DFT results

Q: What does SevenNet-l3i5+D3(BJ) (machine-learned potential) give for Nb2InAlO8 (space group P2)?
A: The B_0 is 186 GPa.